Simulation summary

GGA-PBEsol gives a neutral vacant platinum site (VPt) (site 3 of 5) in tetragonal FePt12In3 (space group P4/mmm) (simulation box of 32 atoms) a near-Fermi-level density of states (DOS, window half-width ≈ 0.4 eV) of 0.722 states/eV per atom, a spin polarization ratio near the Fermi energy of -1.09 %, a total spin magnetic moment of the cell of 8.799 μ_B and a maximum site-projected spin moment of 3.322 μ_B.
r²SCAN predicts that tetragonal HoRh2B2C (space group I4/mmm) (remark: not the ground state) has a formation energy of -0.7 eV atom⁻¹.
r2SCAN+rVV10 predicts that a neutral vacant sulfur site (VS) in thiospinel Sc2MnS4 (simulation box of 28 atoms) (remark: not the ground state; doubtful: the moment doesn't fit the electron count, so bands are partly filled on this k-mesh) has a computed largest gap near E_F of 1.165 eV and a computed highest occupied to lowest unoccupied eigenvalue gap of 0.000 eV.
HSE gives rhombohedral In4GaAlN6 (space group R3) a computed largest gap near E_F of 1.543 eV and a computed highest occupied to lowest unoccupied eigenvalue gap of 1.543 eV.
HSE gives the (100) surface plane of tetragonal WRhNi6 (space group I4/mmm) (3.6 Å thick layer) a computed band gap of 0.0 eV.
r2SCAN+rVV10 predicts that a sodium substitutional on strontium (NaSr) in tetragonal Sr2CrTaO6 (space group I4/m) (sublattice concentration 1/8) (remark: not the ground state) has a total spin magnetic moment of the cell of 11 μ_B and a maximum site-projected spin moment of 2.320 μ_B.
GGA-PBEsol gives the (010) surface of Mg4La2PtPd (space group Amm2) (6.4 Å film) an electron work function of 3.3 eV.
TM gives a selenium substitutional on bromine (SeBr) in orthorhombic TiOBr (space group Pmmn) (sublattice concentration 1/8) (remark: doubtful: it includes the strain energy of another functional's geometry) an energy of substitution of 0.9 eV.
r²SCAN predicts that a silver substitutional on magnesium (AgMg) in tetragonal Mg2YPt9 (space group P4/mmm) (sublattice concentration 1/4) has an energy of substitution of 2.7 eV.
GGA-PBEsol gives monoclinic BaCu4P2 (space group C2/m) a lowest q = 0 optical phonon frequency ν_opt (minus sign if imaginary) of 72.41 cm-1.
LDA gives the (110) surface of Zr2TiAl (space group Fm-3m) (9.5 Å film) (remark: doubtful) an electron work function of 4.2 eV.
HSE predicts that monoclinic LaY2Ni9 (space group C2/m) has a near-Fermi-level density of states (DOS, window half-width ≈ 0.4 eV) of 0.551 states/eV per atom.
optB88-vdW gives cubic CaYAuSn (space group F-43m) (remark: doubtful: it includes the strain energy of another functional's geometry) a formation energy of -0.8 eV atom⁻¹.
HISS gives the (10-11) surface plane of rhombohedral Mg4Au2In (space group R-3m) (11.9 Å thick layer) (remark: doubtful: it includes the strain energy of another functional's geometry) a surface energy σ of 0.9 J/m².
GGA-PBEsol gives an erbium substitutional on vanadium (Er_V) in scheelite-type YVO4 (sublattice concentration 1/4) a total spin magnetic moment of the cell of 5 μ_B and a maximum site-projected spin moment of 3.099 μ_B.
HSE predicts that an indium substitutional on zinc (InZn) in trigonal BaMgZn2Al2 (space group P-3m1) (sublattice concentration 1/8) has an energy of substitution of 0.0 eV.
HSE gives a selenium substitutional on sulfur (SeS) (site 1 of 4) in triclinic Tl3Cu3Ta2S8 (space group P1) (sublattice concentration 1/16) a computed largest gap near E_F of 2.851 eV and a computed highest occupied to lowest unoccupied eigenvalue gap of 2.851 eV.
HISS predicts that orthorhombic ordered Cd0.75Zn0.25Se0.5Te0.5 (space group Amm2) has a computed largest gap near E_F of 1.628 eV and a computed highest occupied to lowest unoccupied eigenvalue gap of 1.628 eV.
r²SCAN gives the (110) surface of Rb2VF2Cl4 (space group C2/m) (11.2 Å film) a CBM depth below vacuum of 5.2 eV.
GGA-PBEsol gives tetragonal Hf8Ni3Ge (space group P422) a formation energy of -0.4 eV atom⁻¹.
Measurements on InSe (R3m) find a band gap of 1.32 eV (rhombohedral, indirect). r2SCAN+rVV10 gives gamma-InSe (space group R3m) a computed largest gap near E_F of 0.836 eV and a computed highest occupied to lowest unoccupied eigenvalue gap of 0.836 eV.
LDA gives the (010) surface of HfNiGe (space group Pnma) (7.7 Å film) a near-Fermi-level density of states (DOS, window half-width ≈ 0.2 eV) of 0.846 states/eV per atom.
HSE gives a neutral native zirconium interstitial (Zr_i) in monoclinic MgZr3Pt2PdIn2 (space group Cm) (simulation box of 27 atoms) a near-Fermi-level density of states (DOS, window half-width ≈ 0.4 eV) of 0.346 states/eV per atom.
GGA-PBEsol predicts that the (10-10) surface plane of rhombohedral BaNiGe2 (space group R-3m) (11.7 Å thick layer) has a surface energy σ of 1.0 J/m².
PBEsol+DMFT gives orthorhombic SrV3O7 (space group Pmmn) a largest long-lived d-shell local moment in the paramagnetic state of 1.018 μ_B and a largest instantaneous d-shell magnetic moment of 1.602 μ_B.
GGA-PBEsol gives tetragonal Pt10CdSbSi2 (space group I4/mmm) a formation energy of -0.5 eV atom⁻¹.
r²SCAN gives the (110) surface plane of thortveitite-type Sc2Ge2O7 (space group C2/m) (10.3 Å thick layer) a CBM depth below vacuum of 2.9 eV.
MACE-MPA-0 (machine-learned potential) predicts that orthorhombic V6IrRh3 (space group Amm2) has a V/N of 14 Å3/atom.
LAK predicts that a phosphorus substitutional on nitrogen (PN) (site 3 of 4) in monoclinic ordered Sc0.125In0.125Al0.75N (space group C2/m) (with 6.25% phosphorus) has a computed largest gap near E_F of 1.466 eV and a computed highest occupied to lowest unoccupied eigenvalue gap of 1.466 eV.
r²SCAN predicts that the (11-20) surface plane of trigonal MgCd2STe2 (space group P3m1) (6.6 Å thick layer) has a surface energy σ of 0.3 J/m².
HSE gives an antimony substitutional on germanium (SbGe) (site 1 of 4) in trigonal Ge4Si5C3 (space group P3m1) (sublattice concentration 1/12) a near-Fermi-level density of states (DOS, window half-width ≈ 0.4 eV) of 0.085 states/eV per atom.
r²SCAN predicts that triclinic Mg6InBi5 (space group P-1) has a V/N of 27 Å3/atom.